With PBEsol, we obtain for Sc2GaAlN4 (space group Imm2, #44) a harmonic mean of the directional hole effective masses of 0.329 mₑ and an E − E(P4/mmm ordering) of -26.46 meV per atom.

Calculations on GeSi2N4 (space group P2_1/m, #11) with PBEsol yield a harmonic mean of the directional hole effective masses of 1.118 mₑ.

Calculations on cubic Li3Bi (-2.25% uniaxial deformation along [111]) with LDA (VWN) yield a harmonic mean of the directional hole effective masses of 0.188 mₑ.

Calculations on Tl2PbSnF6 (space group P4/mmm) with PBEsol yield a harmonic mean of the directional hole effective masses of 0.243 mₑ.

With r2SCAN+D4, we obtain for Ag2TeO3 (space group C2/m, #12) (-3% uniaxial deformation along [100]) (remark: doubtful) a harmonic mean of the directional hole effective masses of 1.099 mₑ.

Calculations on ScAlN2 (space group C2/m, #12) (ε_biax = +1.6% in the (010) plane, all other strains zero) with PBE yield a harmonic mean of the directional hole effective masses of 0.415 mₑ, an E_strained − E_unstrained of 7.770 meV per atom and an average in-plane stress (tensile positive) of 7.728 GPa.

With PBEsol, we obtain for β-quartz SiO2 (+0.5% (0001) biaxial strain) (remark: doubtful) a harmonic mean of the directional hole effective masses of 3.008 mₑ.

With vdW-DF2, we obtain for rock-salt BaSe a harmonic mean of the directional hole effective masses of 0.505 mₑ.

With r2SCAN, we obtain for Ga4TeSeS2 (space group P3m1, #156) a harmonic mean of the directional hole effective masses of 0.274 mₑ.

With LDA, we obtain for GeSi5C6 (space group P3m1) (-3% uniaxial strain along [11-20]) a harmonic mean of the directional hole effective masses of 0.580 mₑ, an E_strained − E_unstrained of 14.35 meV per atom and a uniaxial stress (+ tensile, − compressive) of -14.84 GPa.

Calculations on NaLiTa2O6 (space group R3, #146) (-1% (10-10) biaxial strain) with AM05 yield a harmonic mean of the directional hole effective masses of 2.474 mₑ.

Calculations on TiGeN2O (space group Cc, #9) (+0.75% shear deformation between [001] and [100]) with GLLB-SC yield a harmonic mean of the directional hole effective masses of 2.522 mₑ.

Calculations on perovskite KZnF3 (space group Pm-3m) (+2% uniaxial strain along [001]) with PBE (remark: doubtful) yield a harmonic mean of the directional hole effective masses of 1.101 mₑ.

With LAK, we obtain for InAlO3 (space group Imma, #74) a harmonic mean of the directional hole effective masses of 1.580 mₑ.

With PBE+D3(BJ), we obtain for Zn2InAl3O8 (space group Cm, #8) (-4.5% (100) biaxial strain) a harmonic mean of the directional hole effective masses of 1.814 mₑ.

With rev-vdW-DF2, we obtain for SiC (space group P-6m2, #187) (+1.2% (0001) biaxial strain) (remark: doubtful) a harmonic mean of the directional hole effective masses of 0.721 mₑ. In the lab, SiC (6H, P63mc) shows a hole mass of 1 m_e (p-type, Hall measurements).

Calculations on CuAlTi2O6 (space group R3, #146) with WC (remark: doubtful) yield a harmonic mean of the directional hole effective masses of 4.243 mₑ.

With r2SCAN+rVV10+SOC, we obtain for Ga2AlN3 (space group Imm2, #44) (+1% uniaxial deformation along [010]) a harmonic mean of the directional hole effective masses of 0.574 mₑ, an E_strained − E_unstrained of 1.037 meV per atom and a uniaxial stress (+ tensile, − compressive) of 3.012 GPa.

With PBE, we obtain for Ba4InNbO8 (space group C2/m, #12) (+2% (100) biaxial strain) (remark: doubtful) a harmonic mean of the directional hole effective masses of 1.819 mₑ.

Calculations on YLaCl6 (space group P-6) (+2% biaxial strain in the (0001) plane) with PBEsol (remark: doubtful) yield a harmonic mean of the directional hole effective masses of 1.124 mₑ.

Calculations on BaSrTiZrO6 (space group F-43m) (-1.6% biaxial strain in the (001) plane) with PBEsol (remark: doubtful) yield a harmonic mean of the directional hole effective masses of 1.191 mₑ.

With PBEsol, we obtain for cubic perovskite CsCaF3 (remark: doubtful) a harmonic mean of the directional hole effective masses of 3.346 mₑ.

With LDA, we obtain for Sc2SeTe2 (space group R3m, #160) a harmonic mean of the directional hole effective masses of 0.240 mₑ, a shear modulus (VRH average) of 23.39 GPa, a VRH-averaged elastic modulus E of 58.45 GPa, a C11 of 92.12 GPa and a C12 of 24.63 GPa.

With r2SCAN, we obtain for Na2Te (space group Fm-3m, #225) a harmonic mean of the directional hole effective masses of 0.735 mₑ.

With PBE, we obtain for Pb2ZrSnO6 (space group Pmm2) (remark: doubtful) a harmonic mean of the directional hole effective masses of 1.759 mₑ.

With PBE+D3(BJ), we obtain for Hg6Si2O7 (space group C2/m, #12) a harmonic mean of the directional hole effective masses of 0.760 mₑ.

With LDA, we obtain for K2LiVS4 (space group Fddd) (+1% biaxial strain in the (001) plane) a harmonic mean of the directional hole effective masses of 1.792 mₑ, an E_strained − E_unstrained of 0.655 meV per atom and an average in-plane stress (tensile positive) of 0.441 GPa.

With PBE+U, we obtain for Pb2HfSnO6 (space group Pmm2, #25) (remark: doubtful) a harmonic mean of the directional hole effective masses of 0.689 mₑ.

With PBE, we obtain for Ga3Al3AsP5 (space group P1, #1) (at p = 0.5 GPa) a harmonic mean of the directional hole effective masses of 0.261 mₑ.

Calculations on NaAgPdH4 (space group P4/nmm) with PBE yield a harmonic mean of the directional hole effective masses of 0.795 mₑ, a maximum zone-centre vibrational frequency of the computational cell of 1784 1/cm and an E − E(I-4m2 ordering) of -4.006 meV per atom.

Calculations on InGa3S4 (space group P3m1, #156) with PBE+D3(BJ) yield a harmonic mean of the directional hole effective masses of 0.365 mₑ.

With PW91, we obtain for Na2Mg2CS (space group P4mm, #99) (+0.75% (001) biaxial strain) a harmonic mean of the directional hole effective masses of 0.907 mₑ.